{"formula": "trigonal MgPd3Co2", "sg": "P-3m1", "xc": "HSE06", "remark": "without LO-TO splitting", "highest Γ-point phonon frequency [cm^-1]": 285}
{"formula": "trigonal SnPbSi2S6", "sg": "P312", "xc": "HSE06", "calculated Eg (direct) [eV]": 1.731}
{"formula": "orthorhombic TiNbGe2Si2", "sg": "F222", "xc": "r²SCAN", "calculated VBM–CBM gap [eV]": 0.00}
{"formula": "tetragonal Cu3AsS4", "case": "+3% uniaxial strain along [100], other dimensions held", "xc": "r²SCAN", "nearest-neighbor distance averaged over all atoms [angstrom]": 2.289, "shortest Cu–X distance (X in the first shell) [angstrom]": 2.291, "maximum distance from Cu to its first-shell neighbors [angstrom]": 2.326}